Computed values

Within r²SCAN+rVV10, LiTlZnCl4 (space group P21/m) is found to have an avg. Bader charge (Li) of 0.91 e, an avg. Bader charge (Tl) of 0.79 e, an avg. Bader charge (Zn) of 1.15 e and an avg. Bader charge (Cl) of -0.71 e.